Relaxed structures from a DFT study of these cases:
- solid Ga(CNtBu)(tBu)3; molecular crystal
- gaseous Ga(CNtBu)(tBu)3

They can include metastable forms, forms that only their symmetry keeps from distorting, and reference structures, such as a clean host or a free molecule. Many lattices were held, and may come from another functional.

The crystal (GaC17H36N), relaxed in rev-vdW-DF2 with the lattice free:
{"group": "P2_1/c", "cell": {"a": 16.167, "b": 12.088, "c": 20.754, "beta": 106.24}, "sites": [["C", "4e", 0.0107, 0.7434, 0.0822], ["C", "4e", 0.0372, 0.1354, 0.4438], ["C", "4e", 0.0392, 0.7472, 0.1592], ["C", "4e", 0.0442, 0.1553, 0.9471], ["C", "4e", 0.1062, 0.6548, 0.8851], ["C", "4e", 0.1095, 0.0938, 0.7474], ["C", "4e", 0.1231, 0.0747, 0.2592], ["C", "4e", 0.124, 0.1312, 0.1442], ["C", "4e", 0.1338, 0.6465, 0.3714], ["C", "4e", 0.149, 0.7499, 0.0405], ["C", "4e", 0.1691, 0.0884, 0.6488], ["C", "4e", 0.1771, 0.7427, 0.8959], ["C", "4e", 0.181, 0.1096, 0.2155], ["C", "4e", 0.1921, 0.1014, 0.7252], ["C", "4e", 0.2377, 0.7125, 0.8533], ["C", "4e", 0.2402, 0.5086, 0.5217], ["C", "4e", 0.2424, 0.0145, 0.2123], ["C", "4e", 0.2524, 0.0062, 0.7568], ["C", "4e", 0.2626, 0.5076, 0.0075], ["C", "4e", 0.2646, 0.2306, 0.8984], ["C", "4e", 0.3076, 0.5992, 0.5254], ["C", "4e", 0.3158, 0.611, 0.0345], ["C", "4e", 0.3223, 0.2382, 0.3537], ["C", "4e", 0.3361, 0.6104, 0.1112], ["C", "4e", 0.3496, 0.2489, 0.2085], ["C", "4e", 0.3564, 0.1206, 0.3713], ["C", "4e", 0.3643, 0.6064, 0.5979], ["C", "4e", 0.3646, 0.567, 0.4803], ["C", "4e", 0.4001, 0.184, 0.869], ["C", "4e", 0.4008, 0.6061, 0.0155], ["C", "4e", 0.4582, 0.6489, 0.3034], ["C", "4e", 0.4605, 0.6417, 0.8013], ["C", "4e", 0.4637, 0.2447, 0.5921], ["C", "4e", 0.4898, 0.2467, 0.6691], ["Ga", "4e", 0.2489, 0.2487, 0.2554], ["Ga", "4e", 0.2501, 0.7485, 0.4943], ["H", "4e", 0.0028, 0.5628, 0.0763], ["H", "4e", 0.0096, 0.078, 0.9287], ["H", "4e", 0.0184, 0.2471, 0.3226], ["H", "4e", 0.0558, 0.1325, 0.499], ["H", "4e", 0.0584, 0.675, 0.9123], ["H", "4e", 0.0618, 0.156, 0.0023], ["H", "4e", 0.0644, 0.1615, 0.7263], ["H", "4e", 0.0708, 0.6495, 0.8311], ["H", "4e", 0.0737, 0.1933, 0.143], ["H", "4e", 0.0747, 0.0151, 0.7303], ["H", "4e", 0.0753, 0.1392, 0.2607], ["H", "4e", 0.0762, 0.6771, 0.6772], ["H", "4e", 0.0789, 0.6747, 0.1801], ["H", "4e", 0.0859, 0.501, 0.7387], ["H", "4e", 0.0896, 0.6201, 0.4006], ["H", "4e", 0.0904, 0.0537, 0.1224], ["H", "4e", 0.0947, 0.6531, 0.3182], ["H", "4e", 0.0962, 0.1316, 0.4272], ["H", "4e", 0.1038, 0.1573, 0.9313], ["H", "4e", 0.1197, 0.148, 0.6224], ["H", "4e", 0.1227, 0.0962, 0.8026], ["H", "4e", 0.1315, 0.5717, 0.9009], ["H", "4e", 0.1431, 0.0041, 0.634], ["H", "4e", 0.1599, 0.0558, 0.3113], ["H", "4e", 0.1619, 0.1591, 0.1105], ["H", "4e", 0.1808, 0.5796, 0.3738], ["H", "4e", 0.1984, 0.527, 0.5543], ["H", "4e", 0.1984, 0.0038, 0.9704], ["H", "4e", 0.1997, 0.5079, 0.0186], ["H", "4e", 0.2019, 0.709, 0.7992], ["H", "4e", 0.2054, 0.5604, 0.6899], ["H", "4e", 0.2075, 0.2151, 0.3894], ["H", "4e", 0.2218, 0.575, 0.2396], ["H", "4e", 0.2256, 0.0985, 0.6294], ["H", "4e", 0.2419, 0.1443, 0.8904], ["H", "4e", 0.2508, 0.0016, 0.4529], ["H", "4e", 0.268, 0.6308, 0.8669], ["H", "4e", 0.2682, 0.0066, 0.8121], ["H", "4e", 0.2722, 0.072, 0.0388], ["H", "4e", 0.2777, 0.6173, 0.1286], ["H", "4e", 0.2836, 0.5093, 0.7621], ["H", "4e", 0.2848, 0.0354, 0.1806], ["H", "4e", 0.2897, 0.7259, 0.3587], ["H", "4e", 0.2972, 0.0682, 0.5309], ["H", "4e", 0.3004, 0.2386, 0.9524], ["H", "4e", 0.3042, 0.0591, 0.3634], ["H", "4e", 0.3135, 0.0091, 0.7429], ["H", "4e", 0.3273, 0.5582, 0.4272], ["H", "4e", 0.3274, 0.632, 0.6328], ["H", "4e", 0.3681, 0.5313, 0.1317], ["H", "4e", 0.3799, 0.6781, 0.1344], ["H", "4e", 0.3823, 0.0965, 0.8588], ["H", "4e", 0.3904, 0.6022, 0.9607], ["H", "4e", 0.3928, 0.5239, 0.6149], ["H", "4e", 0.394, 0.1155, 0.4249], ["H", "4e", 0.3969, 0.0137, 0.9961], ["H", "4e", 0.3978, 0.6502, 0.3181], ["H", "4e", 0.3997, 0.0947, 0.3412], ["H", "4e", 0.4005, 0.6383, 0.8164], ["H", "4e", 0.4161, 0.6282, 0.4829], ["H", "4e", 0.4183, 0.6643, 0.6032], ["H", "4e", 0.4251, 0.1708, 0.5726], ["H", "4e", 0.4264, 0.1809, 0.0713], ["H", "4e", 0.4368, 0.1897, 0.9229], ["H", "4e", 0.4383, 0.531, 0.0369], ["H", "4e", 0.4418, 0.6463, 0.2483], ["H", "4e", 0.4425, 0.6779, 0.0349], ["H", "4e", 0.4438, 0.6423, 0.7461], ["H", "4e", 0.4452, 0.2061, 0.8397], ["H", "4e", 0.4776, 0.7427, 0.9248], ["H", "4e", 0.4942, 0.5736, 0.3241], ["H", "4e", 0.4987, 0.5671, 0.8203], ["N", "4e", 0.0875, 0.7467, 0.0595], ["N", "4e", 0.4116, 0.2494, 0.6902]]}

A free molecule (17 C, 1 Ga, 36 H and 1 N atoms), relaxed in rev-vdW-DF2:
55
pbc="F F F"
H 2.49 3.597 -1.089
H 3.775 2.369 -0.9
H 3.731 3.398 -2.359
H 0.643 3.255 -2.814
H 0.625 1.78 -3.824
H 1.857 3.043 -4.107
H 3.751 0.265 -2.344
H 2.456 0.027 -3.553
H 3.714 1.266 -3.824
H -0.308 -3.273 1.994
H -0.902 -2.15 3.241
H 0.667 -2.967 3.451
H 2.567 -1.061 0.838
H 2.65 -2.356 2.055
H 1.753 -2.616 0.539
H 0.335 0.072 3.663
H 1.872 -0.815 3.79
H 1.716 0.534 2.637
H -0.908 -3.527 -1.874
H 0.513 -2.505 -1.546
H -0.193 -3.496 -0.245
H -3.419 -1.525 0.058
H -2.488 -2.873 0.753
H -3.144 -3.001 -0.898
H -2.203 -1.659 -2.779
H -2.408 -0.126 -1.897
H -0.813 -0.574 -2.549
H -0.195 2.014 2.587
H -1.572 3.067 2.182
H -0.34 2.699 0.951
H -1.909 0.222 3.377
H -3.2 -0.312 2.274
H -3.222 1.341 2.936
H -3.413 0.748 -0.064
H -2.206 1.934 -0.62
H -3.356 2.368 0.668
C 0.768 0.601 -0.582
N 1.435 1.159 -1.363
C 3.112 2.865 -1.623
C 1.274 2.521 -3.335
C 3.092 0.776 -3.061
C 0.001 -2.487 2.703
C 1.983 -1.868 1.313
C 1.178 -0.324 3.075
C -0.437 -2.867 -1.115
C -2.674 -2.303 -0.173
C -1.719 -0.969 -2.056
C -0.911 2.265 1.791
C -2.557 0.543 2.544
C -2.728 1.543 0.27
C 2.236 1.837 -2.353
C 0.727 -1.327 2.008
C -1.383 -1.716 -0.76
C -1.75 1.06 1.346
Ga -0.565 -0.472 0.664

A free molecule (17 C, 1 Ga, 36 H and 1 N atoms), relaxed in rev-vdW-DF2:
55
pbc="F F F"
H 0.891 3.751 -2.144
H 2.142 3.754 -0.868
H 2.587 4.133 -2.557
H 2.548 2.251 -4.331
H 0.854 1.891 -3.89
H 2.084 0.596 -3.842
H 3.898 1.904 -0.799
H 3.872 0.601 -2.021
H 4.363 2.254 -2.488
H -0.153 -3.3 1.937
H -0.754 -2.189 3.19
H 0.857 -2.932 3.355
H 2.578 -0.978 0.655
H 2.761 -2.249 1.886
H 1.826 -2.572 0.406
H 0.394 0.091 3.543
H 1.975 -0.72 3.624
H 1.713 0.604 2.461
H -0.858 -3.623 -1.921
H 0.521 -2.532 -1.635
H -0.1 -3.551 -0.313
H -3.41 -1.741 0.074
H -2.395 -3.041 0.742
H -3.089 -3.202 -0.89
H -2.255 -1.82 -2.8
H -2.525 -0.302 -1.91
H -0.922 -0.659 -2.598
H -0.28 1.984 2.47
H -1.733 2.952 2.126
H -0.54 2.652 0.841
H -3.162 -0.51 2.297
H -3.252 1.145 2.949
H -1.862 0.107 3.344
H -3.528 0.518 -0.037
H -2.413 1.764 -0.649
H -3.534 2.145 0.683
C 0.672 0.611 -0.663
N 1.37 1.246 -1.353
C 1.94 3.511 -1.921
C 1.904 1.665 -3.659
C 3.683 1.671 -1.852
C 0.144 -2.493 2.626
C 2.047 -1.803 1.161
C 1.233 -0.273 2.929
C -0.398 -2.937 -1.178
C -2.634 -2.482 -0.178
C -1.794 -1.104 -2.087
C -1.044 2.188 1.707
C -2.559 0.382 2.536
C -2.877 1.353 0.264
C 2.232 2.03 -2.203
C 0.792 -1.31 1.892
C -1.389 -1.832 -0.799
C -1.831 0.935 1.303
Ga -0.592 -0.538 0.584
